DFT results

1. ordered Ge<sub>0.5</sub>Si<sub>0.5</sub>O<sub>2</sub> (F222): r2SCAN (remark: doubtful: it includes the strain energy of another functional's geometry) enthalpy of formation -2.35 eV atom⁻¹
2. Au<sub>2</sub>CuSn<sub>3</sub> (P-3m1): PBEsol enthalpy of formation -0.18 eV atom⁻¹
3. SbGaSe<sub>2</sub>Te (R3m), sheet, 1-layer slab: PBE+D3(BJ) enthalpy of formation -0.22 eV atom⁻¹
4. 2H-vanadium ditelluride (P6<sub>3</sub>/mmc): LDA (remark: doubtful: it includes the strain energy of another functional's geometry) enthalpy of formation -0.29 eV atom⁻¹
5. MgZn<sub>3</sub>Si<sub>4</sub>O<sub>12</sub> (C2): PBE+D3(BJ) (remark: doubtful: it includes the strain energy of another functional's geometry) enthalpy of formation -2.37 eV atom⁻¹
6. Au3Rb2KSb2 (R-3m): PBEsol enthalpy of formation -0.40 eV atom⁻¹
7. KScHfSnO<sub>6</sub> (Pm): SevenNet-0 (machine-learned potential) enthalpy of formation -2.59 eV atom⁻¹
8. La<sub>5</sub>Sn<sub>3</sub>I (P6<sub>3</sub>/mcm): MACE-MPA-0 (machine-learned potential) enthalpy of formation -0.91 eV atom⁻¹
9. LaSbTe (P4/nmm): PBE enthalpy of formation -1.27 eV atom⁻¹
10. Mg2CdZnO4 (Amm2): r2SCAN enthalpy of formation -2.08 eV atom⁻¹
11. MnZnF<sub>2</sub>Cl<sub>2</sub> (Cmmm): PBEsol enthalpy of formation -1.63 eV atom⁻¹
12. PdNb2Se6, sheet: PW91 (remark: doubtful: it includes the strain energy of another functional's geometry) enthalpy of formation -0.71 eV atom⁻¹
13. W<sub>3</sub>MoSTe<sub>7</sub> (Pm): PBEsol (remark: doubtful: it includes the strain energy of another functional's geometry) enthalpy of formation -0.18 eV atom⁻¹
14. ZnSnS<sub>3</sub> (R3c): PBE enthalpy of formation -0.40 eV atom⁻¹
15. Sr<sub>2</sub>ZrHfO<sub>6</sub> (I4/m): PBE (remark: doubtful: it includes the strain energy of another functional's geometry) enthalpy of formation -3.36 eV atom⁻¹
16. Ba<sub>2</sub>TaSnO<sub>6</sub> (P4/mmm): MACE-MPA-0 (machine-learned potential) enthalpy of formation -2.70 eV atom⁻¹